Computed values

a trilayer with WSe₂ outer layers, a MoSe₂ middle layer and an AbA CaC AbA arrangement (stacking sequence read from the bottom up, capital letters denote anions, lattice-matched by strain) was studied in optB86b-vdW (remark: not checked against measurements), where its theoretical band gap equals 1.1 eV.

Within r²SCAN+rVV10, wurtzite-structure Al₀.₇₅Sc₀.₂₅N with 16.7% of its cation sites occupied by La ((0001) monodomain film, in-plane biaxial strain -2%, a single quasi-random Al₂₈Sc₁₂La₈N₄₈ configuration) (remark: this method missed its lab check) is found to have a substrate-clamped piezoelectric constant d33,f in the out-of-plane direction of 5.75 pm/V.

SiCl₂N(CH₃)₂(ads) on TiSi₂(021) (C49 structure, Si termination, a < c < b) was studied in rev-vdW-DF2, where its d_min(N–Si), adsorbate N to surface Si equals 1.97 Å, its d_min(Si–Ti), adsorbate Si to surface Ti equals 2.61 Å, its nearest-neighbour distance from adsorbate Si to surface Si equals 2.82 Å, its intramolecular C–N bond length of the adsorbed species equals 1.49 Å, its intramolecular N–Si bond length of the adsorbed species equals 1.93 Å and its max. Si-Cl bond length (adsorbate) equals 2.16 Å.

Within r²SCAN+rVV10, bis(diethylamino)silane adsorbed on a full inhibitor layer of (dimethylamino)trimethylsilane (bound by SiMe3(NMe2) → SiC5H14N* + ½ H2; 1.9 per nm²) on bare Ru(0001) (1.57 nm² cell) (remark: it binds more strongly between the inhibitors) is found to have a shortest H···H distance between the molecule and an inhibitor of 2.13 Å, a height of the precursor Si atom above the topmost heavy atom of the undisturbed layer of 1.8 Å and a sum of the Bader net atomic charges over the adsorbed molecule of -0.01 e.

Within rev-vdW-DF2//r²SCAN+rVV10, atomic Cl adsorbed on fluorinated α-Al2O3(0001), with 5.1 terminal F and 5.1 bridging F per nm² (surface coverage 0.73 /nm²) (remark: not checked against measurements) is found to have an electronic adsorption energy ΔE_ads, exothermic negative of -0.58 eV and an adsorption energy E_ads, with ½ E(Cl₂) as the adsorbate reference of 0.84 eV.

An O atom (in CO; bonded to C) of the adsorbed product of the step Mo(CO)6 → Mo(CO)5* + CO* on bare Pt(111) slab (at a coverage of 0.94/nm²) was studied in RPBE ΔSCF on r²SCAN+rVV10 geometries (remark: its lab check passed, but had no case like this; the program warned about the relaxation's electronic state; the product may have lower forms), where its O 1s BE (vs. EF, one-point calibration to experiment) equals 530.36 eV.

an unsupported 8-cation-layer HfO₂ (011) slab cleaved from the monoclinic P21/c phase (1 H₂O(ads) per side per cell, cell area 37 Å²) was studied in LDA on r²SCAN+rVV10 geometries (remark: not checked against measurements), where its relative energy (references: bulk monoclinic P21/c and free H₂O, 0 K) equals 224.4 meV per cation.

Acetylacetone (enol) adsorbed on β-Si₃N₄(0001) with 6.0 OH/nm² and 6.0 NH/nm² (cell footprint 1.50 nm²) was studied in ωB97M-V//r²SCAN+rVV10 (remark: not checked against measurements; the slab has a lower form), where its energy of molecular adsorption, with negative values meaning bound equals -0.85 eV.

The reaction Si-H* + PH3 → Si-PH2* + H2 on dimerized Si(100)-(2×1) surface saturated with one H atom per dimer atom (surface cell area 1.18 nm², p = 10 Pa) was studied in transition-state theory on r²SCAN+rVV10 (remark: this method missed its lab check on sticking probabilities; with estimated vibrations), where its log10 of net reaction events per site per second at 150 °C, disregarding competing reactions equals -21.5, its log10 of net reaction events per site per second at 250 °C, disregarding competing reactions equals -17.2, its log10 of net reaction events per site per second at 350 °C, disregarding competing reactions equals -14.2 and its log10 of net reaction events per site per second at 450 °C, disregarding competing reactions equals -12.0.

N2O adsorbed on bare amorphous InGaZnO4 (coverage 0.86 per nm², intact) was studied in rev-vdW-DF2//r²SCAN+rVV10 (remark: not checked against measurements; one small patch, and a learned potential made the glass), where its electronic adsorption energy ΔE_ads, exothermic negative equals -0.48 eV.

polar Pca2₁ Hf₀.₅Zr₀.₅O₂ containing Cd on 9.38% of cation sites together with compensating O-site vacancies on 4.69% of O sites (0 GPa, one Zr₁₅Hf₁₄Cd₃O₆₁ quasirandom supercell, spatially uniform +P to −P switching, cross-plane oxygen motion through Pbcm) was studied in r²SCAN+rVV10 (remark: not checked against measurements; the polar phase is strongly distorted; a more distorted form of the stress-free polar phase is lower), where its polarization reversal barrier equals 183.8 meV per formula unit, its ΔE between final and initial polarization states, E_final − E_initial, with dopants kept on their original sites equals 52.3 meV per formula unit and its half the switched polarization along c equals 71.8 μC/cm².

The vacancy-nitrogen pair (V_C–N_C) in C in Fd-3m (charge +1, atom: C with 1 N at 1.48 Å and 3 C at 1.53 to 1.55 Å, 1.5 Å from the defect) was studied in PBEsol ΔSCF on r²SCAN geometries (remark: such values missed their lab check), where its C 1s binding energy shift with respect to the pristine bulk equals 1.28 eV.

Within TASK, interstitial C near the interface of SiO2 on the polar faces of 4H-SiC (0.5 Å into the 4H-SiC from interface 1, the Si face, (0001), of 4H-SiC against SiO2, bonded to 2 C + 1 Si at charge +2, bonded to 1 C + 3 Si at charge -2) (remark: one site in one model; one charge is only metastable; a lower state of another sort isn't counted; its depth differs with its charge; the same calculation in HSE06 missed its lab check) is found to have a position of the -1/-2 charge transition level relative to the valence-band maximum of 4H-SiC of 2.98 eV.

Within rev-vdW-DF2, H absorbed interstitially just under the (110) surface of Mo (1.8 H atoms/nm², lowest-energy site 2.15–4.3 Å below the surface) is found to have a lowest of the three vibrational frequencies of H (host atoms fixed) of 1038 1/cm, a middle of the three vibrational frequencies of H (host atoms fixed) of 1471 1/cm and a largest of the three hydrogen vibration frequencies in the rigid-lattice approximation of 1502 1/cm.

the process ZnCl(NH₂)(g) + e⁻ → Zn(NH₂)(g) + Cl⁺(g) + 2e⁻ was studied in PBE0-D3(BJ)//ωB97X-D3(BJ) (remark: not checked against measurements), where its Eth (thermochemical, 0 K) equals 17.50 eV.

Within a collision-limit estimate on r²SCAN-D4//PBE0-D3(BJ), the gas-phase reaction [InH2(OiPr)]2 → 2 InH2(OiPr) (remark: not checked against measurements) is found to have a log10 of an upper bound on the high-pressure rate constant in s⁻¹ at 200 °C of -2.9, a log10 of an upper bound on the high-pressure rate constant in s⁻¹ at 300 °C of 1.2 and a log10 of an upper bound on the high-pressure rate constant in s⁻¹ at 400 °C of 4.1.